Calculated properties

We ran DFT-HSE06 on the vacancy–W complex (V_In–W_In) in bixbyite indium(III) oxide (Ia-3) (charge +1, spin 1/2, on the In site with 6 O at a mean 2.18 Å and the In site with 6 O at a mean 2.19 Å, about C1 symmetry, nucleus: In with 6 O at 2.11 to 2.22 Å, 2.16 Å from the atom with the most spin) (remark: this charge is never the stable one) and found that its quadrupolar coupling constant CQ of ¹¹⁵In is -107 MHz, its EFG asymmetry (Vxx − Vyy)/Vzz is 0.53, its atomic spin population (Voronoi partitioning) is -0.006 electrons, its l = 0 projected spin population in the atom's PAW sphere is -0.005 electrons, its p-orbital spin population in the atom's PAW sphere is -0.007 electrons and its d contribution to the site's PAW-sphere spin magnetisation is 0.001 electrons.
We ran DFT-HSE06 on Ga on Si's site next to Pt on Si's site in diamond cubic Si (Fd-3m) (in its lowest form at each charge) (remark: the spin is unsure) and found that its change in defect formation energy at -1.5% volumetric strain under hydrostatic deformation, charge state -1, Fermi level at the VBM is 12 meV, its change in defect formation energy at +1.5% volumetric strain under hydrostatic deformation, charge state -1, Fermi level at the VBM is -14 meV, its formation energy relative to the unstrained crystal at -2% biaxial strain in the (001) plane, most stable orientation, defect charge -1, Fermi energy at the valence band edge is -301 meV, its formation energy relative to the unstrained crystal at +2% biaxial strain in the (001) plane, most stable orientation, defect charge -1, Fermi energy at the valence band edge is -360 meV, its ΔE_form (-1% strain, uniaxial stress ∥ [110], q = -1, EF at VBM, most stable orientation) is -132 meV and its ΔE_form (+1% strain, uniaxial stress ∥ [110], q = -1, EF at VBM, most stable orientation) is -176 meV.
We ran optB88-vdW//rev-vdW-DF2 on *SiFI2 → *SiFI + *I on the Co/Si-terminated CoSi2(110) facet (remark: the same calculation in rev-vdW-DF2 missed its lab check) and found that its reaction barrier measured from the adsorbed reactant is 0.11 eV.
When Hf on Ga's site in zinc-blende GaP (F-43m) (charge 0, spin 1/2, about D2 symmetry, nucleus: P with 4 Ga at 2.35 to 2.36 Å, 5.97 Å from the atom with the most spin, mean of 4 alike) is calculated with DFT-HSE06, the atomic spin population (Voronoi partitioning) is 0.003 electrons.
When the gas-phase dissociative electron attachment e⁻ + Zr(OMe)4(NCMe) → Zr(OMe)3(NCMe) + OCH3⁻ (NCMe: acetonitrile) is calculated with ωB97M-V//ωB97X-D3(BJ) (remark: not checked against measurements), the thermodynamic threshold (T = 0 K) is 2.70 eV.
When the reaction O-H* + O-Sb(OEt)2* → (O)2Sb(OEt)* + EtOH (later ligand exchange; following O-H* + Sb(OEt)3 → O-Sb(OEt)2* + EtOH; the grafted Sb is bonded to one O of the surface) on amorphous SiO2 with 4.1 OH per nm² (1.45 nm² cell) is calculated with ωB97M-V//r²SCAN+rVV10 with a CCSD(T) cluster correction (remark: r2SCAN+rVV10 missed its lab check on barriers; one patch of a glass that a learned potential made), the E_act is 0.84 eV, the reverse activation barrier measured from the adsorbed final state is 0.14 eV and the overall barrier height, largest energy difference between any state and a later, higher one, counting desorption is 0.84 eV.
We ran r²SCAN+rVV10 on the band of the symmetric C-H stretch of CH3 bonded to Al (one mode per cell) at the reacting site after the step AlMe3 → AlMe2* + Me* on clean (110) surface of molybdenum (A_cell = 1.1 nm²) (remark: such values missed their lab check in r2SCAN+rVV10; the product may have lower forms) and found that its harmonic frequency is 2998 cm-1, its band position with Morse anharmonic correction is 2869 cm-1 and its harmonic wavenumber after deuteration (H → D) is 2150 cm-1.
We ran DFT-HSE06 on Ga on As's site next to Zn on Ga's site in zinc-blende GaAs (F-43m) (in its lowest form at each charge) and found that its trap level Et − Ev (0/-) is 0.34 eV, its pressure derivative of the (0/-1) level position above the valence-band maximum is -5 meV/GPa and its linear pressure coefficient of E_CBM − ε(0/-1) is 122 meV/GPa.
When the etch step H(g) → H (on the site's own Ge), with the surface's Ge-Si and Ge-Cl parted, and Si-Cl formed (the first reaction of H• near the Ge-Si back bond of (*Si)GeCl3; once the site has reacted with 2 Cl2) on Si0.5Ge0.5(100) (2×1) reconstruction with one Cl on each atom of the dimers (site with one Ge atom initially bonded to three Cl (2.17, 2.17, 2.17 Å) and one Si (2.52 Å), 1.22 nm² surface cell) is calculated with r²SCAN+rVV10 (remark: this method missed its lab check on barriers; another bond may react more easily; includes the strain of a crowded layer; one random arrangement of the alloy; semilocal DFT tends to lower or remove radicals' barriers; the path was followed in a higher electronic state), the Ea from the adsorbed state is 0.24 eV, the transition-state energy relative to the separated reactants is 0.18 eV, the transition-state energy relative to the final state, ETS − EFS is 1.85 eV and the effective activation energy Ea,eff (largest uphill climb from any state to a later one) is 0.24 eV.
We ran PBEsol ΔSCF on r²SCAN+rVV10 geometries on a surface Hf atom (bonded to 5 O, and to O of the adsorbate; 1.9 Å below the adsorbate-free surface's top heavy atom) beside reacted EtOH (split into C2H5O (on Hf) and H (on O)) on pristine surface of amorphous HfO2 (coverage = 0.84/nm2) (remark: its lab check passed, but had no case like this; one small patch, and a learned potential made the glass; other products may be lower; less sure for a transition metal in a compound) and found that its Hf 4f7/2 core-level shift with respect to the substrate line is -0.19 eV.
When the overall reaction TiBr4(g) + 3 SiH3CH3(g) = TiSi(s) + 2 SiBr2(g) + 3 H2(g) + 3 CH4(g) is calculated with ωB97M-V with measured sublimation enthalpies and rev-vdW-DF2's formation energy of the solid (remark: this method missed its lab check), the reaction enthalpy at 298 K is 1.19 eV.
When 4H-SiC:Mn (P63mc, [Mn] = 1.3×10²¹ cm⁻³, 2.78% of Si sites) (ordered array of neutral impurities on quasi-cubic (k) sites, 4 nearest-neighbor C, pure host's r2SCAN lattice, local symmetry 3m, spin-orbit coupling neglected) is calculated with DFT-r2SCAN (remark: not checked against measurements; another form is close in energy, and other methods may prefer it), the minority-spin energy shift of the lowest split CBM component (doped minus undoped) is -0.311 eV, the spectral weight, lowest split CBM level (minority spin) is 33 %, the ΔE on doping, 2nd-lowest split CBM level (minority spin) is -0.006 eV, the spectral weight of the 2nd-lowest sublevel of the split CB edge for minority spin is 27 %, the change on doping of the energy of the third-lowest level split off the conduction band edge, minority-spin channel is 0.081 eV and the spectral weight of the third-lowest level into which the conduction band edge splits, minority spin is 12 %.
When the Ge–Ge complex (Ge_Al–Ge_Al) in corundum (aluminum oxide) (charge +1, spin 1/2, about C3 symmetry, nucleus: Al with 6 O at 1.83 to 2.00 Å, 3.4 Å from the atom with the most spin, mean of 3 alike) is calculated with r²SCAN on HSE06 geometries (remark: this charge is never the stable one; the sign means little, as η is near 1), the aluminum-27 nuclear quadrupole coupling eQV_zz/h is -2.86 MHz.
We ran DFT-r2SCAN on an O atom (bonded to 1 In, 2 Ga and 1 Zn; to 1 In, 1 Ga and 1 Zn without the defect; 3.19 Å from the defect) at an O vacancy with one H 2.9 Å away (charge -1; as H on metal; the missing O was bonded to 2 Ga and 1 Zn; the metals nearest to the vacant site are In at 2.1 Å, In at 2.1 Å, Zn at 2.2 Å, Zn at 3.3 Å and Ga at 3.4 Å) in amorphous phase of In-Ga-Zn-O with 2:1:2 cation stoichiometry (remark: not checked against measurements; a learned potential made the glass; it may ionize in a larger cell; metals trap two of the electrons, and in HSE06 such forms are almost never as stable as charge +1; includes a lasting rearrangement of the glass; without the cell's charged background, about 0.2 eV higher per unit of positive charge; with the core hole its sign may differ) and found that its ΔEB(O 1s, initial state) with respect to the pristine-film O average is 0.72 eV and its ΔEB(O 1s, initial state) with respect to the same site in the defect-free cell is 0.99 eV.
We ran TASK on r²SCAN geometries on CdTe (F-43m) with As on 1.56% of the Te sites (2.3×10²⁰ cm⁻³) (periodic array of neutral dopants, at the undoped r2SCAN+rVV10 lattice, no spin-orbit coupling) (remark: not checked against measurements) and found that its number of valence-band holes per acceptor is 1.
We ran DFT-r2SCAN on a Zn atom (with a share of the trapped electrons; neighbours O at 1.88, 1.91 and 1.94 Å; nearest metal Zn at 2.80 Å; 2.42 Å from the defect) at an O vacancy (charge 0; the missing O was bonded to 2 In and 2 Zn; nearest metals Zn at 1.8 Å, In at 2.2 Å, In at 2.2 Å, Zn at 2.4 Å and Zn at 3.1 Å) in amorphous In-Zn oxide (In:Zn = 1:3) (remark: such values missed their lab check; a learned potential made the glass; it may ionize in a larger cell) and found that its nuclear quadrupole coupling constant C_Q of ⁶⁷Zn is 45.5 MHz and its electric-field-gradient (EFG) asymmetry η is 0.45.